When Al0.75Sc0.25N, layered hexagonal, buckling suppressed by constraint, Hf dopant on 6.25% and compensating V_cation on 2.08% of cation sites (on a wurtzite-phase (0001) template at -3% epitaxial strain, single quasirandom Al32Sc12Hf3N48 supercell) is calculated with r²SCAN+rVV10, the N effective coordination number is 3.1 and the mean bond length around N is 1.842 angstrom.